How well do first-principles methods describe KHg (P-1)?

### Density
| source | value | notes |
|---|---|---|
| experiment | 5.47 g/cm³ | KHg type, triclinic |
| experiment | 5.41 g/cm³ | KHg type, triclinic, X-ray density, calculated from measured cell |
| DFT-PBEsol | 5.554 g/cm³ | calculated |
| DFT-r2SCAN | 5.32 g/cm³ | calculated |